Computed values

r²SCAN gives the (100) surface of Zr2Sn in Pnma (5.9 Å film) a surface energy σ of 1.55 J/m2.
r²SCAN gives a Ga-on-vanadium substitution (4-fold site) in Sc2VO5 in I-4, No. 82 (site fraction 1/5) a net spin magnetization integrated over the cell of 3 μ_B and a highest spin magnetic moment among all atomic sites of 0.635 μ_B.